r2SCAN, with independent particles run on HfBi (Cmcm) finished: thin-film extinction coefficient (k) at λ = 365 nm = 2.69, 365 nm refractive index (RI) of the film = 3.18
r2SCAN+rVV10 run on Mo5Cr11 intermetallic (Pm), (111) slab finished: surface energy = 3.27 J m⁻²
r2SCAN+rVV10 run on HfZr2N4 (Cmcm) finished: bulk elastic modulus = 244 GPa
r2SCAN run on yavapaiite-type BaHf(PO4)2 (101) finished: surface energy = 0.71 J m⁻²
r2SCAN run on niobium boride (Nb3B4) (Immm), (112) slab finished: vacuum work function = 4.30 eV; vs experimental value: Nb3B4 (Immm): work function 3.89 eV (298 K)
r2SCAN+rVV10 run on cadmium zinc selenide (CdZn2Se3) (Cc) finished: maximum acousto-optic figure of merit M_2 for longitudinal waves = 8.65 10⁻¹⁵ s³/kg, max. Brillouin FOM (n⁷p²/ρv) = 22.1 10⁻⁹ m² s/kg, dn_avg/dP = -3.83 10⁻³ per GPa, stress-optical constant C_max = 26.2 per TPa
HSE06 run on monoclinic aluminum orthoniobate (C2/m) finished: calculated band gap = 5.12 eV
Boltzmann equation in r2SCAN, with Hg's mass set to 69.7 run on HgGa4Sb4Te (R3m), temperature: 300, grain: 20, mass of: Hg, mass: 69.7 finished: κ_l,avg (T = 300 K, grain size 20 nm, BTE/r2SCAN, mass of one species altered) = 1.88 W/(m·K)
r2SCAN+rVV10, for the best-conducting or the mean polarisation run on CaBi2 intermetallic (Cmcm) finished: lowest plasmon energy for the electric field along the most conductive direction or averaged over directions = 12.84 eV
r2SCAN run on TlNi3O6 (C2/m) finished: shear modulus G = 53 GPa, E-modulus = 139 GPa
r2SCAN run on Mn3Pd intermetallic (P-4m2) finished: largest atomic magnetic moment = 3.97 μB, saturation magnetization = 0.00 T, magnitude of the spin polarisation P at the Fermi energy = 0.00 %, energy gain of the FM state over the most stable alternative spin configuration = -191 meV per magnetic atom
Meep, on r2SCAN+rVV10 run on Sc2OI3 (C2/m), gap: own, wavelength: 193, period: 100, width: 30, height: 150 finished: ER of the wire-grid polarizer (WGP) at 193 nm = 25.7 dB, wire-grid polarizer transmittance at 193 nm = 29 %
r2SCAN with independent particles and G0W0's gap, where absorption reaches 1 per μm run on rock-salt MgS (Fm-3m), gap: G0W0, wavelength: 589, thickness: 500 (remark: by direct transitions alone, 0.91 eV above the indirect gap) finished: E(α = 1 μm⁻¹) = 5.67 eV
the Bethe-Salpeter equation for an X-ray absorption spectrum (on r2SCAN's bands) run on monoclinic hafnium molybdate (C2/c) (remark: at one of O's 4 sites) finished: X-ray absorption cross section at the first maximum of the oxygen K edge from the Bethe–Salpeter equation = 1.23 Mb
anisotropic Eliashberg theory in r2SCAN run on BaMgZn2 intermetallic (Pnma) finished: anisotropic Eliashberg T_c (r2SCAN) = 0.8 K
r2SCAN run on ScTeBr (Pmmn) finished: atomic volume = 31.7 Å3/atom
isotropic Eliashberg theory in PBEsol run on titanium germanide (Ti5Ge3) (P63/mcm) finished: isotropic Eliashberg T_c = 0.0 K
r2SCAN run on CuIn3P2S2 (Fmm2) finished: shear modulus G = 31 GPa, E-modulus = 80 GPa
HSE06 run on silver tetrachloroaluminate (I-4) (remark: relaxed again to an a axis 10% longer than its try's) finished: wavenumber of the most intense infrared band (HSE06) = 482 1/cm, integrated molar absorption coefficient of the strongest IR line at the HSE06 level = 536 km/mol per formula unit, total IR intensity per unit volume (HSE06) = 5.32 km/mol per Å³, relative contribution of the most intense peak to the total infrared intensity at the HSE06 level = 52 %, HSE06 maximum zone-center phonon frequency without the non-analytical term correction = 482 1/cm
r2SCAN+U run on chromium oxide (Cr5O12) (Pbcn) finished: lowest zone-centre optical mode frequency = 83 1/cm
r2SCAN run on Y5Pb3 intermetallic (P63/mcm) (remark: the magnetic order is undecided) finished: largest atomic magnetic moment = 0.06 μB, saturation magnetization = 0.02 T, magnitude of the spin polarisation P at the Fermi energy = 3 %, energy gain of the FM state over the most stable alternative spin configuration = 0.0 meV per magnetic atom
linear response in r2SCAN run on Sc4RuAl3 intermetallic (P4/mmm) finished: total EPC strength = 0.16
Boltzmann equation in r2SCAN+rVV10 run on calcium tin oxide (CaSn2O3) (Pnma) finished: Wigner coherence term as a fraction of the total lattice thermal conductivity at 300 K (r2SCAN, Boltzmann transport) = 3.00 %, lattice thermal conductivity anisotropy κ_max/κ_min at 300 K (dispersion-corrected r2SCAN) = 4.15, smallest eigenvalue of the κ_L tensor at 300 K (r2SCAN-BTE) = 2.47 W/(m·K), mean phonon Γ/ω (r2SCAN+vdW, 300 K) = 2.2 %, r2SCAN BTE lattice thermal conductivity at 300 K, averaged over x, y and z = 6.07 W/(m·K)
r2SCAN run on Ti5Sn3 (P63/mcm), (10-11) surface (remark: perhaps lowered by a distortion) finished: surface energy = 1.67 J m⁻²
Boltzmann equation in r2SCAN run on AlGeO3 (P-31m) finished: Wigner coherence term as a fraction of the total lattice thermal conductivity at 300 K (r2SCAN, Boltzmann transport) = 1.26 %, ratio of largest to smallest principal lattice thermal conductivity at 300 K from the phonon Boltzmann equation at the r²SCAN level = 1.53, smallest eigenvalue of the κ_L tensor at 300 K (r2SCAN-BTE) = 33.17 W/(m·K), average frequency-normalised phonon broadening at 300 K at the r2SCAN level = 0.6 %, r2SCAN BTE lattice thermal conductivity at 300 K, averaged over x, y and z = 44.82 W/(m·K)
r2SCAN run on beta-gallium sesquiselenide (010) finished: E_vac − E_VBM = 5.67 eV
r2SCAN run on YV3Co3Sn6 intermetallic (P6mm) finished: formation enthalpy = -0.14 eV per atom
r2SCAN+rVV10 run on CdIn4As4Se (Cm) finished: calculated band gap = 0.27 eV
r2SCAN run on ordered Mg0.2Zn0.8S (P3m1) finished: magnetic moment per atom = 0.00 μ_B/atom
r2SCAN+rVV10 run on copper titanium selenide (CuTi4Se8) (C2/m) finished: mass density = 5.55 g cm⁻³, decomposition energy ΔE_d (compound minus competing phases) = 5 meV per atom, cohesive energy of the solid = 4.69 eV per atom, density of states at the Fermi level = 0.42 per eV per atom
HSEsol run on yttrium indium oxide (Y3InO6) (Ia-3) finished: formation enthalpy = -3.26 eV per atom
r2SCAN run on zirconium indium nitride (Zr3InN) (Pm-3m) finished: formation enthalpy = -0.96 eV per atom